Calculated properties

crystal & functional & spacing [Å] \\
\hline
film of copper(001) on polar orthorhombic hafnia-structured zirconia(100) & r2SCAN+rVV10 & 1.71 \\
CuPd(110) on CaTiO3(001) (orthorhombic perovskite structure) & r2SCAN+rVV10 & 1.73 \\